TiSi [#65] / DFT (LDA) / d_max from Si to its first coordination shell 2.779 Å
ordered W0.5Mo0.5Si2 [#3], -3% biaxial strain in the (001) plane / DFT-PBEsol / d_max from Si to its first coordination shell 2.594 Å / relative change in the (001) interplanar spacing 2.003 %
GeSi2N4 [#6], at 4.5 GPa / DFT-PBEsol / d_max from Si to its first coordination shell 1.762 Å / volume change -1.922 %
Pt2PdNiSi4 [#6], -2% biaxial strain in the (100) plane / DFT-PBEsol / d_max from Si to its first coordination shell 2.697 Å / relative change in the (100) interplanar spacing 2.212 %
HfSn2SiO8 [#35], -2.25% uniaxial strain along [010] / DFT-PBEsol / d_max from Si to its first coordination shell 1.821 Å / mean ε_trans 0.235 %
MgZnSiO4 [I212121], +1.5% uniaxial strain along [010] / DFT-PBEsol / d_max from Si to its first coordination shell 1.651 Å / mean ε_trans -0.508 %
LaPt2GeSi [#25], +3% biaxial strain in the (100) plane / DFT-PBEsol / d_max from Si to its first coordination shell 2.550 Å / relative change in the (100) interplanar spacing -2.862 %
Sc2TiSiO7 [Cm], +0.5% uniaxial strain along [100] / DFT-PBEsol / d_max from Si to its first coordination shell 1.668 Å / mean ε_trans -0.189 %
ZnSiO3 [Ibam], -1% biaxial strain in the (100) plane / DFT-PBEsol / d_max from Si to its first coordination shell 1.631 Å / relative change in the (100) interplanar spacing -0.191 %
WMo2Si6 [C222], +1% uniaxial strain along [100] / DFT-PBEsol / d_max from Si to its first coordination shell 2.691 Å / mean ε_trans -0.188 %
SnZnSi2O6 [C2/c], +2.25% biaxial strain in the (100) plane / DFT-r2SCAN / d_max from Si to its first coordination shell 1.651 Å / relative change in the (100) interplanar spacing -1.569 %
PtPdGeSi [#31], +2% uniaxial strain along [001] / DFT-PBE / d_max from Si to its first coordination shell 2.627 Å / mean ε_trans -0.692 %
SnSi3C2Ge2 [#8], -0.5% biaxial strain in the (001) plane / DFT-r2SCAN / d_max from Si to its first coordination shell 2.102 Å / relative change in the (001) interplanar spacing 0.317 %
TiTaSiGe [#25] / DFT-r2SCAN / d_max from Si to its first coordination shell 2.714 Å
CoNi3GeSi3 [#6], +1.2% biaxial strain in the (001) plane / DFT (LDA) / d_max from Si to its first coordination shell 2.750 Å / relative change in the (001) interplanar spacing -1.192 %
SiGe [P2/c], +3% biaxial strain in the (001) plane / DFT-PBE / d_max from Si to its first coordination shell 2.855 Å / relative change in the (001) interplanar spacing -1.387 %
GeSiCSn [#31], +1.5% uniaxial strain along [100] / DFT-PBEsol / d_max from Si to its first coordination shell 1.888 Å / mean ε_trans -0.410 %
HfZrNb2Si4 [#47] / DFT-PBEsol / d_max from Si to its first coordination shell 3.044 Å
orthorhombic tridymite (SiO2) [C2221], -1.2% biaxial strain in the (001) plane / DFT-PBE / d_max from Si to its first coordination shell 1.626 Å / relative change in the (001) interplanar spacing 0.084 %
ordered TiSi0.75Ge0.25 [#47], +1% biaxial strain in the (010) plane / DFT-PBEsol / d_max from Si to its first coordination shell 2.857 Å / relative change in the (010) interplanar spacing -1.261 %
SnGe3Si2N8 [#6], -1.6% biaxial strain in the (001) plane / DFT-PBEsol / d_max from Si to its first coordination shell 1.797 Å / relative change in the (001) interplanar spacing 1.010 %
GeSi3O8 [Immm], -1.5% biaxial strain in the (010) plane / DFT-PBEsol / d_max from Si to its first coordination shell 1.832 Å / relative change in the (010) interplanar spacing 0.524 %
ZrTi6PtSi8 [#6], +0.75% uniaxial strain along [001] / DFT-r2SCAN / d_max from Si to its first coordination shell 3.249 Å / mean ε_trans -0.223 %
CeNiSi2 [#63], -1% biaxial strain in the (001) plane / DFT-PBE / d_max from Si to its first coordination shell 2.408 Å / relative change in the (001) interplanar spacing 0.678 %